[PET-OMat-S (machine-learned potential)] Ga4Mg7 (P-6m2), Si atom occupying a Ga lattice site (11-fold site), 1/12 substitution: ΔE_sub = 0.21 eV
[HSE06] I2O4Pb3Te (Amm2): computed direct gap Eg,dir = 2.966 eV
[GGA-PBEsol] ordered W0.6Mo0.4S2, 2D sheet: IP = 5.83 eV
[r2SCAN+SOC] InMgZr2 (I4/mmm), (100) face, 4.4 Å thick (remark: doubtful: it includes the strain energy of another functional's geometry): γ_surf = 1.43 J/m2
[optB88-vdW] GaI4K2Na (P2/m), Se atom occupying an I lattice site (next to 2 Ga, 3 K and 1 Na), 12.5% Se doping: M_tot per cell = 0.991 Bohr magnetons, maximum local spin moment = 0.378 Bohr magnetons
[SevenNet-l3i5 (machine-learned potential)] Ca2GeP2 (Cmc21), neutral P vacancy (5-fold site), 30-atom host supercell, chemical potentials taken from the elemental phases: E_f = 1.24 eV
[r2SCAN+D4] Li2BrI (I-42d), (110) surface, 6.4 Å film (remark: doubtful: it includes the strain energy of another functional's geometry): γ_surf = 0.22 J/m2
[HSE06] AgCl6CsTe (P312), (11-20) face, 3.5 Å thick (remark: doubtful: a missing or small moment may come from starting with too little spin, or none): E_vac − E_CBM = 5.86 eV